compound	space group	system	theory	remark	result	observed
(010)-oriented Ca2 N2 W1 surface	No. 12	film thickness 7.8 Å	PBE	-	DOS near EF (about ±0.2 eV) 0.444 states/eV per atom	-
Pd3 Ru1	No. 194	-	PBEsol	-	a-axis lattice constant 5.438 angstrom; c-axis length 4.494 angstrom	-
SiGe7	Cm	-	LDA	doubtful: it includes the strain energy of another functional's geometry	mixing enthalpy (reference states: Si and Ge, both in space group P63/mmc) 6.666 meV per atom	-
Sr5Al9	R-3m	neutral Sr vacancy (18-fold site), 28-atom cell	PBE	-	DOS near EF (about ±0.4 eV) 0.493 states/eV per atom	-
S1 Sc1	-	(110) film, thickness ≈ 9 Å, Pb substituted for the outermost Sc	LDA	-	vacuum work function 3.4 eV	-
MnFePdSi	F-43m	Pt substituting for Pd, 25% Pt	WC	-	DOS near EF (about ±0.4 eV) 0.447 states/eV per atom; spin polarisation in the vicinity of the Fermi level 47.85 %; total spin magnetic moment of the cell 19.88 Bohr magnetons; maximum spin magnetic moment on a single atom 3.270 Bohr magnetons	-
(110)-oriented β-SiC surface	-	4.7 Å thick hydrogen-passivated film	PBE0@PBE	-	theoretical direct gap Eg,dir 4.530 eV	bulk SiC (3C, F-43m): smallest direct gap 6.0 eV (298 K)
ordered Ge0.5Si0.5O2	No. 4	-	PBE	-	a-axis lattice constant 5.077 angstrom; unit-cell parameter b 5.115 angstrom; c-axis length 7.147 angstrom; ρ 2.948 g/cc; mean nearest-neighbor separation 1.673 angstrom; β angle of the conventional unit cell 90.28 degrees	-
Nb1 S4 Sb1	-	sheet	PBE	-	vacuum work function 5.6 eV	-
N3 Nb2 Ta1	No. 187	Nb-site Bi, +1.5% biaxial strain in the (0001) plane, 1/8 doping	r2SCAN	doubtful: it includes the strain energy of another functional's geometry	substitution energy 6.9 eV	-
(001)-oriented Nb1 O4 Y1 surface	No. 13	film thickness 7.9 Å	PBEsol	-	EA 3.6 eV	-
O1 Rb1 Tl1	No. 129	-	HSE06@PBE	-	theoretical direct gap Eg,dir 1.806 eV	-